Calculated properties

trigonal Co$_2$AgTe (P$\bar{3}$m1, #164) | r²SCAN | largest atomic moment: 2.12 μB | magnetisation: 0.00 T | size of the spin polarisation at Fermi level: 0.00 % | lead of parallel spins over the best other order: -6 meV per magnetic atom